First-principles data

Compound & Space group & System & Theory & Remark & Result & measured \\
\hline
AuGa2 & Fm-3m & - & optB86b-vdW & - & electronic density of states near the Fermi level (within about 0.2 eV) 0.322 states/eV per atom; average Fermi velocity 11.19 10⁵ m/s; VRH shear modulus G 15.78 GPa; E$_{Hill}$ 44.30 GPa; elastic stiffness coefficient c$_{11}$ 89.93 GPa; elastic stiffness coefficient c$_{12}$ 69.51 GPa & - \\
MnFe$_{2}$Co & Cmmm, #65 & - & DFT (PBEsol) & - & electronic density of states near the Fermi level (within about 0.2 eV) 1.256 states/eV per atom; average Fermi velocity 2.469 10⁵ m/s; DOS spin polarization near E$_{F}$ 7.42 %; largest local spin magnetic moment μ$_{spin}$ 2.369 Bohr magnetons & - \\
breithauptite (nickel antimonide) & - & - & DFT (LDA) & - & electronic density of states near the Fermi level (within about 0.2 eV) 0.563 states/eV per atom; average Fermi velocity 5.836 10⁵ m/s & - \\
silicon carbide & I$\bar{4}$m2, #119 & (001) in-plane biaxial strain of +2% & PBE+D3(BJ)-ATM & - & electronic density of states near the Fermi level (within about 0.2 eV) 0.249 states/eV per atom; direction-averaged in-plane stress σ$_{ip}$ (positive for tension) 3.293 GPa & - \\
RuRhNi & I4mm, #107 & - & DFT (PBEsol) & - & electronic density of states near the Fermi level (within about 0.2 eV) 1.349 states/eV per atom; average Fermi velocity 3.455 10⁵ m/s; direction-averaged Drude plasma frequency 6.622 eV; basal-plane Drude plasma energy ħω_p 6.971 eV; intraband plasma energy for polarisation parallel to the c axis 5.865 eV; directionally averaged resistivity–mean free path product 4.965 10⁻¹⁶ Ω m² & - \\
CeNi2Si2 & I4/mmm & - & DFT (r2SCAN) & - & electronic density of states near the Fermi level (within about 0.2 eV) 1.004 states/eV per atom & - \\
Hf2ZrMoN4 & P3m1 & +2.4% uniaxial strain along [11-20], other dimensions held & DFT (PBEsol) & - & electronic density of states near the Fermi level (within about 0.2 eV) 0.388 states/eV per atom; strain energy E$_{s}$ 8.167 meV/atom; uniaxial stress (+ tensile, − compressive) 9.967 GPa & - \\
Ti$_{9}$Nb & P$\bar{6}$m2, #187 & at 10 GPa & DFT (LDA) & - & electronic density of states near the Fermi level (within about 0.2 eV) 1.173 states/eV per atom & - \\
RuRhAl$_{2}$ & P4/mmm, #123 & - & DFT (LDA) & - & electronic density of states near the Fermi level (within about 0.2 eV) 0.416 states/eV per atom; average Fermi velocity 5.462 10⁵ m/s & - \\
Pd5CoGeSi2 & Amm2 & - & DFT (PBE) & - & electronic density of states near the Fermi level (within about 0.2 eV) 0.460 states/eV per atom & - \\
Ag6SbBi & P-6m2 & on the lattice of Na6SbBi & DFT (r2SCAN) & doubtful & electronic density of states near the Fermi level (within about 0.2 eV) 0.231 states/eV per atom & - \\
LuPdIn & P$\bar{6}$2m, #189 & (0001) in-plane biaxial strain of +1% & DFT (PBEsol) & - & electronic density of states near the Fermi level (within about 0.2 eV) 0.634 states/eV per atom; direction-averaged in-plane stress σ$_{ip}$ (positive for tension) 1.372 GPa & - \\
LaZrGa$_{2}$Pb$_{2}$ & Amm2, #38 & - & DFT (r2SCAN) & - & electronic density of states near the Fermi level (within about 0.2 eV) 0.578 states/eV per atom & - \\
Re$_{3}$V$_{3}$Pt$_{2}$ & P$\bar{6}$m2, #187 & at the lattice parameters of Re$_{3}$Mn$_{3}$Pt$_{2}$ & DFT (PBE) & - & electronic density of states near the Fermi level (within about 0.2 eV) 1.094 states/eV per atom & - \\
Ti$_{2}$CN & R$\bar{3}$m, #166 & - & LDA (VWN) & - & electronic density of states near the Fermi level (within about 0.2 eV) 0.326 states/eV per atom; average Fermi velocity 6.076 10⁵ m/s & - \\
PbGe$_{7}$ & Pmm2, #25 & sheared by +1.5% between the [100] and [010] axes & LAK & - & electronic density of states near the Fermi level (within about 0.2 eV) 0.020 states/eV per atom & - \\
SrNi$_{2}$Ge$_{2}$ & I4/mmm, #139 & - & optB88-vdW & - & electronic density of states near the Fermi level (within about 0.2 eV) 0.655 states/eV per atom & - \\
CoCuGeSi & Pmc2$_{1}$, #26 & [010] axis strained uniaxially by -2.4% & optB88-vdW & - & electronic density of states near the Fermi level (within about 0.2 eV) 0.300 states/eV per atom & - \\
cobalt aluminide & R$\bar{3}$m, #166 & (0001) in-plane biaxial strain of -2% & DFT (PBEsol) & - & electronic density of states near the Fermi level (within about 0.2 eV) 0.982 states/eV per atom; average Fermi velocity 3.357 10⁵ m/s; largest local spin magnetic moment μ$_{spin}$ 0.429 Bohr magnetons; strain energy E$_{s}$ 9.689 meV/atom; direction-averaged in-plane stress σ$_{ip}$ (positive for tension) -6.237 GPa & - \\
L12 MnPt$_{3}$ & - & - & DFT (PBE) & - & electronic density of states near the Fermi level (within about 0.2 eV) 0.802 states/eV per atom; average Fermi velocity 3.964 10⁵ m/s; DOS spin polarization near E$_{F}$ 22.36 %; elastic stiffness coefficient c$_{12}$ 174.0 GPa; elastic stiffness coefficient c$_{44}$ 111.1 GPa; largest local spin magnetic moment μ$_{spin}$ 3.773 Bohr magnetons & ordered moment 3.6 μB (Cu3Au type, for Mn, 77 K, neutron diffraction and magnetization) \\
Ga3NPAs & P3m1 & - & LAK & - & electronic density of states near the Fermi level (within about 0.2 eV) 0.070 states/eV per atom & - \\
BiTe$_{3}$ & R3m, #160 & - & PBE+D4 & - & electronic density of states near the Fermi level (within about 0.2 eV) 0.646 states/eV per atom; average Fermi velocity 7.607 10⁵ m/s & - \\
CdMnTe$_{2}$ & P4/mmm, #123 & - & DFT (PBE) & not the ground state & electronic density of states near the Fermi level (within about 0.2 eV) 0.297 states/eV per atom; average Fermi velocity 5.624 10⁵ m/s; DOS spin polarization near E$_{F}$ 49.05 %; largest local spin magnetic moment μ$_{spin}$ 4.297 Bohr magnetons; total-energy difference E − E_P$\bar{3}$m1 20.26 meV/atom & - \\
cadmium phosphide & Pn$\bar{3}$m, #224 & - & DFT (PBEsol) & doubtful & electronic density of states near the Fermi level (within about 0.2 eV) 0.112 states/eV per atom & - \\